Task: estimate the optPBE-vdW result for AuMnS$_{2}$ in P2/c, no. 13 (remark: doubtful: it includes the strain energy of another functional's geometry).
Answer: energy of formation -0.44 eV per atom

Task: estimate the DFT (PBEsol) result for CrCu$_{3}$ in Pm-3m, no. 221 (remark: not the ground state; doubtful).
Answer: energy of formation 0.28 eV per atom

Q: What does MS-B86bl give for Cu$_{2}$Sn in Pnma, no. 62 (remark: doubtful: it includes the strain energy of another functional's geometry)?
A: The energy of formation is 0.06 eV per atom.

Task: estimate the BEEF-vdW result for CrFeIrPt in Pmm2, no. 25 (1 + 1 superlattice) (remark: not the ground state; doubtful: it includes the strain energy of another functional's geometry).
Answer: energy of formation -0.02 eV per atom

Task: estimate the AM05 result for BaPt$_{2}$Cu$_{2}$Au in Cccm, no. 66 (remark: doubtful: it includes the strain energy of another functional's geometry).
Answer: energy of formation -0.27 eV per atom

Q: What does SCAN+rVV10 give for LaRhIn2 in Cmcm (remark: doubtful: it includes the strain energy of another functional's geometry)?
A: The energy of formation is -0.80 eV per atom.

Task: estimate the DFT (PBEsol) result for CsAg$_{2}$I$_{2}$Br in Cmcm, no. 63.
Answer: energy of formation -0.85 eV per atom

Q: What does DFT (PBEsol) give for anti-Ruddlesden–Popper Ca$_{4}$As$_{2}$O in I4/mmm, no. 139?
A: The energy of formation is -1.76 eV per atom.

Task: estimate the MACE-MPA-0 (machine-learned potential) result for AgScS2 in I-42d.
Answer: energy of formation -1.11 eV per atom

Task: estimate the DFT (PBEsol) result for ordered Mo$_{0.5}$W$_{0.5}$Al$_{5}$ in P321, no. 150 (2 + 2 superlattice).
Answer: energy of formation -0.20 eV per atom

Q: What does MACE-MPA-0 (machine-learned potential) give for ordered Pt$_{2}$AgIn$_{0.5}$Ga$_{0.5}$ in P4/mmm, no. 123 (1 + 1 superlattice)?
A: The energy of formation is -0.31 eV per atom.

Q: What does DFT (LDA) give for ordered Sr$_{0.5}$Ca$_{0.5}$IrO$_{3}$ in Amm2, no. 38 (1 + 1 superlattice) (remark: doubtful: it includes the strain energy of another functional's geometry)?
A: The energy of formation is -2.07 eV per atom.

Task: estimate the hybrid DFT (HSE06) result for Hf2CoSb in P21/m.
Answer: energy of formation -0.43 eV per atom

Q: What does PET-MAD-S 1.6 (machine-learned potential) give for PtAuIn3 in P2/m (1 + 1 superlattice)?
A: The energy of formation is -0.40 eV per atom.

Q: What does vdW-DF give for ordered Ba$_{0.5}$Ca$_{0.5}$Si$_{2}$ in P6/mmm, no. 191 (1 + 1 superlattice)?
A: The energy of formation is -0.33 eV per atom.

Q: What does DFT (PBEsol) give for LaCuAuGe2 in I-4m2?
A: The energy of formation is -0.62 eV per atom.

Task: estimate the DFT (PBEsol) result for ordered InAs$_{0.5}$P$_{0.5}$ in Cm, no. 8.
Answer: energy of formation -0.19 eV per atom

Task: estimate the MACE-MPA-0 (machine-learned potential) result for ScCu2Ag3 in Imm2.
Answer: energy of formation -0.10 eV per atom

Task: estimate the DFT (r2SCAN) result for MgMnSe$_{2}$ in P4/nmm, no. 129 (2 + 2 superlattice) (remark: not the ground state).
Answer: energy of formation -1.17 eV per atom

Q: What does optB88-vdW give for Ag2SnAsS4 in P1 (remark: doubtful: it includes the strain energy of another functional's geometry)?
A: The energy of formation is -0.31 eV per atom.

Task: estimate the rev-vdW-DF2 result for ordered HfSnSSe$_{2.5}$Te$_{0.5}$ in P3m1, no. 156 (4 + 4 superlattice).
Answer: energy of formation -0.85 eV per atom

Task: estimate the hybrid DFT (HSE06) result for tetragonal dichromium boride.
Answer: energy of formation 0.31 eV per atom

Task: estimate the hybrid DFT (HSE06) result for Sr$_{2}$FeRuO$_{6}$ in Fm-3m, no. 225.
Answer: energy of formation -2.07 eV per atom

Task: estimate the DFT (PBEsol) result for AuB$_{2}$ in P6/mmm, no. 191.
Answer: energy of formation 0.68 eV per atom

Task: estimate the hybrid DFT (HSE06) result for CdInSbSe in R3m (remark: doubtful: it includes the strain energy of another functional's geometry).
Answer: energy of formation -0.46 eV per atom

Task: estimate the r²SCAN+rVV10 result for Nb$_{2}$Ta$_{2}$Co$_{6}$AgIr in R3m, no. 160 (1 + 1 superlattice) (remark: doubtful: it includes the strain energy of another functional's geometry).
Answer: energy of formation 0.06 eV per atom

Q: What does DFT (r2SCAN) give for Y$_{10}$BC in P2$_{1}$/m, no. 11 (2 + 2 superlattice)?
A: The energy of formation is -0.09 eV per atom.

Q: What does SevenNet-0 (machine-learned potential) give for NaCuMnTeSe in P3m1 (1 + 1 superlattice)?
A: The energy of formation is -0.48 eV per atom.

Q: What does PET-MAD-S 1.6 (machine-learned potential) give for Sr$_{2}$CaNBi in P4/mmm, no. 123?
A: The energy of formation is -1.12 eV per atom.

Task: estimate the DFT (PBEsol) result for AgCu in R-3m.
Answer: energy of formation 0.12 eV per atom

Task: estimate the hybrid DFT (HSE06) result for Sc$_{2}$NiRuGa$_{2}$ in Pmma, no. 51 (2 + 2 superlattice).
Answer: energy of formation -0.65 eV per atom

Task: estimate the MACE-MPA-0 (machine-learned potential) result for lanthanum niobate in Cmc2$_{1}$, no. 36.
Answer: energy of formation -3.24 eV per atom